Formula; Case; Theory; Remark; 0 K thermochemical limit for the reaction [eV]
the gas-phase ion-pair formation e⁻ + Pt(CO)3(NH3) → Pt(CO)2(NH3)⁻ (as loosely held pieces) + CO⁺ + e⁻; -; CCSD(T)//ωB97X-D3(BJ); not checked against measurements; 13.91
the gas-phase dissociative electron attachment e⁻ + SbCl3(py) → SbCl2(py) + Cl⁻; py: pyridine; CCSD(T)//ωB97X-D3(BJ); not checked against measurements; -0.06